Calculated properties

## amorphous gallium-zinc oxide (5:1 Ga:Zn), O atom (bonded to 3 Ga; 2.99 Å from the defect) (the lower in shift of 2 such) at interstitial H (charge -1; as H on metal; nearest metals Ga at 1.6 Å, Zn at 1.9 Å, Ga at 3.0 Å, Ga at 3.2 Å and Ga at 3.2 Å)
r2SCAN meta-GGA results
remark: not checked against measurements; a learned potential made the glass; usually not the lowest form at this charge; without the cell's charged background, about 0.2 eV higher per unit of positive charge; with the core hole its sign may differ
initial-state O 1s binding-energy shift (relative to its element's mean in the defect-free film): -0.38 eV
initial-state O 1s binding-energy shift (relative to the same atom without the defect): -0.06 eV

## a-InGaZnO (In:Ga:Zn = 1:1:2), O atom (of a hydroxyl; neighbours Zn at 2.09 Å (which has 4 O), In at 2.16 Å (6 O), In at 2.32 Å (5 O); H at 0.995 Å; 1.0 Å from the defect) at interstitial H (charge +1; as a hydroxyl; nearest metals Zn at 2.5 Å, Zn at 2.5 Å, In at 2.7 Å, In at 2.7 Å and In at 2.7 Å)
r2SCAN meta-GGA results
remark: not checked against measurements; a learned potential made the glass; includes a lasting rearrangement of the glass; without the cell's charged background, about 0.2 eV higher per unit of positive charge; with the core hole its sign may differ
initial-state O 1s binding-energy shift (relative to its element's mean in the defect-free film): 0.57 eV
initial-state O 1s binding-energy shift (relative to the same atom without the defect): 1.10 eV

## Ti-doped monoclinic HfO₂ (P21/c) with 6.25% of cation sites substituted, clamped to the polar phase's (001) plane at +1% biaxial strain, in its own lowest orientation, one quasi-random Hf30Ti2O64 cell
DFT-LDA results
remark: not checked against measurements
energy relative to the polar Pca21 film: -52.2 meV per formula unit

## Mo (Im-3m), cleavage through a sheet of Nb on Mo sites in the (100) plane, 2.52 Nb per nm² or 1 per 4 primitive cells of the plane, neutral cell, cut between atomic planes 1.58 Å apart
PBEsol on rescaled r2SCAN geometries results
remark: the same calculation in r2SCAN missed its lab check; may be of another magnetic state
change in the relaxed work of separation per Nb atom (its segregation energy from the crystal to the new surface, negative if it embrittles): -0.12 eV
relative change in the relaxed work of separation (from the pure crystal's): -0.7 %

## Co/Ti(0001) (single adatom, 1.5% biaxial compression)
RPBE results
remark: not checked against measurements; functionals disagree on its spin
hopping diffusion barrier in the easiest direction: 0.222 eV

## trigonal V₂N (P3̄1m), Na diffusion by exchange with a vacancy, on V's site, paired with a vacancy of V
PBEsol on r2SCAN geometries results
remark: not checked against measurements; activation energies built on it missed their lab check
migration barrier (in all three dimensions): 3.32 eV
top of the highest hop in which the guest moves (above the lowest guest-vacancy pair): 1.62 eV

## amorphous indium-gallium oxide (1:1 In:Ga), Ga atom (neighbours O at 1.88, 1.91, 1.98 and 1.99 Å; H at 1.69 Å; nearest metal Ga at 2.89 Å; 1.69 Å from the defect) at an O vacancy with one H 4.3 Å away (charge -1; as H on metal; the missing O was bonded to 1 In and 2 Ga; the metals nearest to the vacant site are Ga at 1.6 Å, Ga at 1.7 Å, In at 1.8 Å, Ga at 2.7 Å and Ga at 4.2 Å)
r2SCAN meta-GGA results
remark: not checked against measurements; a learned potential made the glass; metals trap two of the electrons, and in HSE06 such forms are almost never as stable as charge +1; without the cell's charged background, about 0.2 eV higher per unit of positive charge; with the core hole its sign may differ
initial-state Ga 1s binding-energy shift (relative to its element's mean in the defect-free film): 0.15 eV
initial-state Ga 1s binding-energy shift (relative to the same atom without the defect): 0.23 eV

## bare Ir(111), band of the symmetric Ir-C stretch of C bonded to three Ir and O (mixed with the skeletal bend at Ir bonded to C and 9 Ir; skeletal bend at Ir bonded to C, Co and 9 Ir; one mode per cell) at the reacting site after the step CoCp(CO)2 → Co(C5H5)(CO)* + CO*, 1.0 nm² cell
rev-vdW-DF2 results
remark: not checked against measurements; the product may have lower forms
infrared intensity (per cell, field normal to the surface): 0.1 km/mol

## gas-phase ligand exchange MoH2(EtCp)2 + SiH2Cl2 → MoH(EtCp)2Cl + SiH3Cl
PW6B95-D3(BJ)//ωB97X-D3(BJ) results
remark: not checked against measurements
activation enthalpy at 298 K (from separated reactants, singlet path): 103.2 kJ/mol

## MoOCl adsorbed on Si-terminated Mo3Si(110) precovered with 11.8 O per nm², 1.35 nm² cell
optB88-vdW//rev-vdW-DF2 results
remark: the same calculation in rev-vdW-DF2 missed its lab check on clean surfaces; the surface itself rearranges; the layer rearranges into a higher form than its reference, and a lower one may exist; the layer has a lower arrangement that the search missed
adsorption energy (negative if bound): -4.82 eV
change in adsorption energy from the clean surface (positive if weaker): 0.27 eV

## hydroxyl-covered anatase TiO₂(001) with a terminal OH density of 4.7 × 10¹⁴ cm⁻², I atom (bonded to Hf, and to Ti of the surface; one of 3 alike) of intact adsorbed HfI4, coverage 0.78 per nm²
HSE06 ΔSCF on r2SCAN+rVV10 geometries results
remark: not checked against measurements; the real surface's full reconstruction is left out
core-level I 3d5/2 binding-energy shift (relative to I bonded to Hf in gaseous HfI4): -1.52 eV

## (111) surface of germanium with every outermost atom terminated by a single hydrogen atom, etch step (*Ge)GeH2F → *GeF + GeH2(g) (GeH2 leaving), 1.25 nm² cell
HSE06-D3(BJ)//r2SCAN+rVV10 with a ωB97M-V cluster correction results
remark: r2SCAN+rVV10 missed its lab check on desorption
reaction energy (to the separated products): 2.23 eV